DFT results

crystal, symmetry, functional, cell parameter a [Å], cell parameter along the b axis [Å], c lattice constant [Å], mass density [g/cm³], average nearest-neighbor distance [Å], shortest W–X distance (X in the first shell) [Å]
WMo2, Fmmm, GGA-PBE, 3.170, 4.482, 13.46, 13.05, 2.743, 2.745